DFT results

At the r2SCAN meta-GGA level, cubic FeN (iron mononitride) [#216] shows an energy of the rocksalt phase relative to this phase of 226 meV atom⁻¹.
At the r2SCAN+rVV10 level, cubic AlN (aluminum nitride) [#216] shows an energy of the rocksalt phase relative to this phase of 124 meV atom⁻¹.
At the r2SCAN+rVV10 level, zincblende cadmium oxide shows an energy of the rocksalt phase relative to this phase of -131 meV atom⁻¹.
At the r2SCAN+rVV10 level, cubic indium arsenide [#216] shows an energy of the rocksalt phase relative to this phase of 196 meV atom⁻¹.